Fe3Se4 in Fd-3m, cubic, under 5 GPa by r²SCAN (remark: doubtful; without LO-TO splitting) => highest phonon wavenumber at q = 0 (without LO–TO splitting) 290 cm^-1